First-principles data

Within HSE06, a C–Hf defect pair (C$_\text{N}$–Hf$_\text{Al}$) in wurtzite aluminum nitride (P6$_3$mc, hexagonal) (in its lowest form at each charge) (remark: a charge isn't stable at this strain; not checked against measurements) is found to have a (0/-1) charge transition level above the VBM at +1.5% hydrostatic volume change of 5.527 eV and a CTL (0/-1) referenced to the valence band edge, +2% in-plane biaxial strain on (001) of 5.338 eV.
A Zn–vacancy defect pair (Zn$_\text{Ga}$–Va$_\text{Sb}$) in zinc-blende gallium antimonide (in its lowest form at each charge) was studied in HSE06 (remark: not checked against measurements), where its (+2/0) charge transition level above the VBM at +1.5% hydrostatic volume change equals 0.207 eV, its thermodynamic transition level +2/0 above the valence band edge for +2% biaxial strain on (001), in the most stable defect orientation equals 0.091 eV and its thermodynamic transition level (+2/0) relative to the valence band maximum, uniaxial stress along [110] giving +1% strain, energetically preferred orientation equals 0.103 eV.